Simulation summary

compound & space group & case & theory & DOS within ~0.2 eV of EF [states/eV per atom] \\
\hline
AuTiHfN (001) surface & Cmcm & 8.6-Å-thick slab & TM & 0.527 \\
L12 Ru3Nb (311) surface & - & 4.6-Å-thick slab & DFT (r2SCAN) & 1.198 \\
NbScGe (001) surface & P4/nmm & 7.4-Å-thick slab & DFT-LDA & 1.034 \\
Pd4Ti3 (001) surface & I4/mmm & 10.2-Å-thick slab & DFT (PBEsol) & 1.203 \\